Calculated properties

Compound	Case	Theory	Remark	IAO partial charge on C in the ground state [e]
SiO2 on 4H-SiC(1-100)	C atom (bonded to 3 Si at 1.84 to 1.85 Å; 0.0 Å from the defect's centre; 1.4 Å into the 4H-SiC from the interface) at a C dangling bond (backed by three Si) (charge 0; spin moment 1 μB; 1.4 Å into the 4H-SiC from the interface) in a stack	HSE06	one small model of the interface	-0.83